The (100) surface of Ga3N2P (Imm2) (10.2 Å film) was studied in LDA, where its E_vac − E_VBM equals 5.6 eV.

A (010) slab of PbCd3Se2Te2 (Amm2) (15.1 Å thick film) was studied in GGA-PBEsol, where its E_vac − E_VBM equals 5.1 eV.